Compound  Space group  Case  Theory  Remark  Result  experimental value
WMoSe4  P-3m1  neutral Se-on-Mo antisite, 36-atom cell  r2SCAN+D3(BJ)  doubtful  net spin moment of the cell 0.125 μB; largest spin moment on one atom 0.053 μB  -
WCo  P-6m2, no. 187  (11-20) surface plane, 6.7 Å thin film  GGA-PBE  doubtful  surface energy 2.8 J/m2  -
Hf<sub>3</sub>Zr<sub>2</sub>C<sub>5</sub>  R-3m, no. 166  -  DFT-LDA  -  density of states within about 0.4 eV of the Fermi level 0.157 states/eV per atom  -
wurtzite InSb  P63mc  (11-20) surface, 11.7 Å film  r2SCAN+rVV10  -  electron affinity 4.0 eV  InSb (zincblende, F-43m): electron affinity 4.6 eV (300 K)
LaIrSi<sub>3</sub>  I4mm, no. 107  (100) surface plane, 8.5 Å thin film  GGA-PBE  -  work function 4.0 eV  -
In2Al2PAs3  Cm  (010) surface, 8.2 Å film  GGA-PBEsol  -  mean distance to the nearest neighbour 2.446 Å; distance between the film's outermost nuclei 6.931 Å; shortest distance between two atoms 2.342 Å  -
Ni2GeSi  P21  -  GGA-PBE  -  energy of formation -0.3 eV/atom  -
InGaAlP3  Cm  (010) surface, 7.9 Å film  r²SCAN  -  mean distance to the nearest neighbour 2.367 Å; distance between the film's outermost nuclei 6.462 Å; shortest distance between two atoms 2.314 Å  -
Ca<sub>4</sub>CTeI<sub>2</sub>  C2/m, no. 12  -  HSE06@PBE  -  calculated band gap 1.8 eV  -
TaNbWC3  Imm2  (010) surface, 4.4 Å film  WC  -  work function 3.5 eV  -
TaNb<sub>2</sub>HfC<sub>3</sub>  R3m, no. 160  (11-20) surface plane, 7.9 Å thin film  GGA-PBE  -  density of states within about 0.2 eV of the Fermi level 0.592 states/eV per atom  -
CdSbS<sub>2</sub>Cl  Pnma, no. 62  (001) surface plane, 12.8 Å thin film  GGA-PBE  -  mean distance to the nearest neighbour 2.508 Å; distance between the film's outermost nuclei 11.11 Å; shortest distance between two atoms 2.370 Å  -
Sn<sub>4</sub>SiGe<sub>3</sub>  Pm, no. 6  neutral tin vacancy (site 1 of 4), 32-atom supercell, elemental reference states  PET-OMAD-S (machine-learned potential)  -  defect formation energy 2.1 eV  -
rock salt hafnium(IV) carbide  -  (001) surface plane, 7.0 Å thin film  MACE-MPA-0 (machine-learned potential)  -  surface energy 2.0 J/m2  HfC (phase not stated): mean surface energy 1.825 J/m² (1773 K, multiphase equilibrium)
tin antimonide (SnSb)  I-4m2, no. 119  (100) surface plane, 6.0 Å thin film  GGA-PBEsol  -  work function 4.0 eV  -
BaSrZrSnO<sub>6</sub>  I-4, no. 82  -  MACE-MPA-0 (machine-learned potential)  doubtful: the cell and its end members may not have kept one structure  energy of mixing from Sr2ZrSnO6 and Ba2ZrSnO6 in the I4/m structure 9.379 meV/atom  -
hafnium(IV) sulfide (HfS<sub>2</sub>)  -  neutral hafnium vacancy in a sheet, calculated in a cell of 36 atoms  HSE  -  calculated widest gap near the Fermi level 1.058 eV; largest spin moment on one atom 0.363 μB  -
manganese aluminium boride MAB phase  Cmmm, no. 65  manganese-site molybdenum, substitution level 1/10  GGA-PBEsol  -  density of states within about 0.4 eV of the Fermi level 0.578 states/eV per atom; spin polarisation near the Fermi level 18.67 %; net spin moment of the cell 3.162 μB; largest spin moment on one atom 0.475 μB  -
WMoTe<sub>4</sub>  Cm, no. 8  nanosheet, 2-layer-thick film  DFT-LDA  doubtful  ionization energy 5.0 eV  -
SnGe2Si3N8  C2  neutral Si vacancy (site 2 of 2), 28-atom cell  r²SCAN  doubtful  largest spin moment on one atom 0.582 μB  -
Li<sub>2</sub>TaNbO<sub>6</sub>  R3, no. 146  niobium-site tungsten, substitution level 1/4  GGA-PBE  doubtful  net spin moment of the cell 0.333 μB; largest spin moment on one atom 0.209 μB  -
CdHgSeTe  R3m, no. 160  -  PW91  -  volume 33 Å³/atom  -
B2 iron rhodium  -  (110) surface plane, 10.5 Å thin film  GGA-PBEsol  -  work function 4.9 eV  -
TaMo<sub>5</sub>  Cmmm, no. 65  (010) surface plane, 13.5 Å thin film  GGA-PBE  doubtful  density of states within about 0.2 eV of the Fermi level 0.748 states/eV per atom  -